Simulation summary

| formula | symmetry | case | functional | result | measured |
|---|---|---|---|---|---|
| 2H-ZnS | - | uniaxial strain ∥ [0001]: -0.5% | HSE06@PBE | calculated minimum vertical band gap 3.523 eV | unstrained ZnS (2H, P63mc): band gap = 3.91 eV (2 K, gap at Gamma) |
| B2AsSb | P-4m2, tetragonal | under 4 GPa | LDA | calculated bandgap energy 0.77 eV | - |